DFT results

HSE06 run on O vacancy near the amorphous HfO2/amorphous InGaZnO4 interface, 0.0 Å into the amorphous HfO2 from interface 1, at a site bonded to 2 Hf + 1 In + 1 Zn (remark: one site in one model; includes a wider rearrangement of the stack; not converged with the cell's size; a lower structure may be missing; this method missed its lab check) finished: effective correlation energy U (charge +1) = -1.45 eV
HSE06 run on Si vacancy defect near the (110) Si/SiO2 interface, 8.6 Å into the Si from interface 1, at a site bonded to 4 Si (remark: one site in one model; this method missed its lab check) finished: effective correlation energy U (charge +1) = 0.22 eV, effective correlation energy U (charge 0) = 0.68 eV, effective correlation energy U (charge -1) = 0.15 eV
HSE06 run on single O2 molecule in an interstitial position in amorphous 1:5 Ga-Zn oxide, mean over sites beside voids (remark: a learned potential made the glass; not checked against measurements, and a related check on crystals missed) finished: effective correlation energy U = 0.25 eV
HSE06 run on N_O in amorphous In-Ga-Zn-O (In:Ga:Zn = 1:2:1), at an O site originally bonded to Ga at 1.84 Å, Zn at 1.88 Å, Ga at 1.88 Å (remark: a learned potential made the glass; not checked against measurements, and a related check on crystals missed; a single hole may be bound too weakly; one site in one model; may include the glass's own relaxation) finished: effective correlation energy U = -0.62 eV